Computed values

optB88-vdW//r²SCAN+rVV10 run on methyl-terminated amorphous SiO2 with residual OH (2.8 Si-CH3 and 1.4 OH per nm²), a model of SiOCH, reaction O-H* + Ru(EtCp)(NC4H4) → O-Ru(EtCp)* + pyrrole (Ru(EtCp)(NC4H4) = (ethylcyclopentadienyl)(pyrrolyl)ruthenium) at a full inhibitor layer of bis(dimethylamino)dimethylsilane (bound by SiMe2(NMe2)2 + H* → SiC4H12N* + C2H7N; 0.7 per nm²), 1.45 nm² cell (remark: not checked against measurements; from a constrained structure, not a true saddle; one patch of a glass that a learned potential made; the slab may have a lower form; the true top may be higher) finished: transition-state energy relative to the separated reactants = 0.19 eV, activation energy Ea referenced to the adsorbed state = 1.11 eV, ΔE‡ shift of the TS level by the inhibitor (inhibited − uninhibited, best site on each) = 0.36 eV
r²SCAN+rVV10 run on amorphous Al2O3 with 7.2 OH/nm², reaction [C2H5O]* + Ru(EtCp)2 → EtCp* + [C2H5O]Ru(EtCp) (Ru(EtCp)2 = bis(ethylcyclopentadienyl)ruthenium) at a full inhibitor layer of ethanol (bound by EtOH + OH* → C2H5O* + H2O; 5.4 per nm²), 1.11 nm² cell (remark: not checked against measurements; from a constrained structure, not a true saddle; one patch of a glass that a learned potential made; the slab has a lower form) finished: transition-state energy relative to the separated reactants = 4.16 eV, activation energy Ea referenced to the adsorbed state = 4.92 eV
optB88-vdW//r²SCAN+rVV10 run on bare ruthenium(0001), reaction Ru(EtCp)2 → C14H17Ru* + H* (by C-H scission; Ru(EtCp)2 = bis(ethylcyclopentadienyl)ruthenium) at a full inhibitor layer of 1,2,4-triazole (bound by triazole → C2H3N3*; 3.8 per nm²), less one molecule per cell,, 1.57 nm² cell (remark: not checked against measurements) finished: transition-state energy relative to the separated reactants = -0.30 eV, activation energy Ea referenced to the adsorbed state = 0.91 eV, ΔE‡ shift of the TS level by the inhibitor (inhibited − uninhibited, best site on each) = 1.38 eV, reaction energy before product desorption, relative to the separated reactants = -1.02 eV
r²SCAN+rVV10 run on wurtzite CoO(0001) with 5.7 bridging OH per nm² (a model of cobalt's native oxide), reaction [C2H3O2]* + Hf(NMe2)4 → NMe2* + [C2H3O2]Hf(NMe2)3* (Hf(NMe2)4 = tetrakis(dimethylamido)hafnium) at a full inhibitor layer of acetic acid (bound by AcOH + OH* → C2H3O2* + H2O; 5.7 per nm²), 1.40 nm² cell (remark: not checked against measurements; an unconfirmed saddle) finished: transition-state energy relative to the separated reactants = 0.80 eV, activation energy Ea referenced to the adsorbed state = 1.38 eV
PBE0-D3(BJ) on r²SCAN+rVV10 geometries run on hydrogenated amorphous silicon nitride (SiN:H) with 20% H (modelled as Si44N62H26), reaction Si-H + CH3OH → Si-OCH3 + H2 of one molecule with one Si-H bond, at one 1.49 Å bond picked for a low product, with the attacked Si bonded to 1 H and 3 N, and the leaving H to 1 Si (remark: barely checked against measurements; the glass is a bond-switching model; probably about 0.2 eV too low, to judge by coupled cluster on molecules) finished: transition-state energy relative to the gas-phase molecule and pristine glass = 1.37 eV, energy barrier relative to the most stable pre-reaction complex at the bond = 2.11 eV
optB88-vdW//r²SCAN+rVV10 run on bare copper(111), reaction [C2H3O2]* + Ta(NMe2)5 → NMe2* + [C2H3O2]Ta(NMe2)4* (Ta(NMe2)5 = pentakis(dimethylamido)tantalum) at a full inhibitor layer of acetic acid (bound by AcOH → C2H3O2* + ½ H2; 6.7 per nm²), less one molecule per cell,, 1.48 nm² cell (remark: not checked against measurements; a surface atom is drawn up, over an unknown barrier; from a constrained structure, not a true saddle; the constraint may raise the top) finished: transition-state energy relative to the separated reactants = 0.51 eV, activation energy Ea referenced to the adsorbed state = 1.56 eV
r²SCAN+rVV10 run on amorphous Si3N4 with 4.3 NH2 and 4.3 NH per 100 Å² of surface, reaction N-[C3H7Cl2Si]* + MoO2Cl2 → N-MoOCl2(O[C3H7Cl2Si])* at a full inhibitor layer of trichloro(propyl)silane (bound by Si(nPr)Cl3 + H* → SiC3H7Cl2* + HCl; 2.6 per nm²), 1.16 nm² cell (remark: not checked against measurements; its edge-sharing tetrahedra may be unusually reactive; one patch of a glass that a learned potential made; the slab has a lower form; the top may be a constrained point on the way into the layer) finished: transition-state energy relative to the separated reactants = 1.68 eV, activation energy Ea referenced to the adsorbed state = 2.23 eV
HSE06-D3(BJ)//r²SCAN+rVV10 run on amorphous HfO2 with 6.7 OH/nm², reaction Ru(tmm)(CO)3 → Ru(tmm)(CO)2* + CO (Ru(tmm)(CO)3 = tricarbonyl(trimethylenemethane)ruthenium) at a full inhibitor layer of ethanol (bound by EtOH + OH* → C2H5O* + H2O; 5.9 per nm²), less one molecule per cell,, 1.19 nm² cell (remark: not checked against measurements; one patch of a glass that a learned potential made) finished: transition-state energy relative to the separated reactants = 1.80 eV, activation energy Ea referenced to the adsorbed state = 2.49 eV, ΔE‡ shift of the TS level by the inhibitor (inhibited − uninhibited, best site on each) = 1.09 eV, reaction energy before product desorption, relative to the separated reactants = 1.64 eV, reaction energy to the fully separated products, referenced to the separated reactants = 2.01 eV
r²SCAN+rVV10 run on bare tungsten(110), reaction Mo(cht)(CO)3 → C10H7MoO3* + H* (by C-H scission; Mo(cht)(CO)3 = tricarbonyl(cycloheptatriene)molybdenum) at a full inhibitor layer of bis(dimethylamino)dimethylsilane (bound by SiMe2(NMe2)2 → SiC4H12N* + C2H6N*; 1.3 per nm²), less one molecule per cell,, 1.48 nm² cell (remark: not checked against measurements) finished: transition-state energy relative to the separated reactants = -4.65 eV, activation energy Ea referenced to the adsorbed state = 0.70 eV, ΔE‡ shift of the TS level by the inhibitor (inhibited − uninhibited, best site on each) = 1.46 eV, reaction energy before product desorption, relative to the separated reactants = -5.57 eV
r²SCAN+rVV10 run on bare (100) face of TiN, reaction Ru(EtCp)(dmpd) → Ru(EtCp)* + dmpd* (Ru(EtCp)(dmpd) = (2,4-dimethylpentadienyl)(ethylcyclopentadienyl)ruthenium) at a full inhibitor layer of acetylacetone (enol) (bound by Hacac → C5H7O2* + ½ H2; 3.4 per nm²), less one molecule per cell,, 1.78 nm² cell (remark: not checked against measurements; from a constrained structure, not a true saddle) finished: transition-state energy relative to the separated reactants = 4.39 eV, ΔE‡ shift of the TS level by the inhibitor (inhibited − uninhibited, best site on each) = 4.30 eV